At the DFT-PBE level, Mg2Co2N in P4/mmm (remark: not the ground state) shows a calculated density of 4.551 g/cc, an avg. NN distance rNN of 2.125 Å, a lattice constant a of 4.337 Å, a c-axis lattice parameter of 3.500 Å and an average bond length from Mg to its 2 closest atoms of 2.169 Å. At the HSEsol level, an ultrathin sheet of SnS₂ (parallel bilayer, S-on-S stacking) shows a computed VBM–CBM gap of 2.25 eV.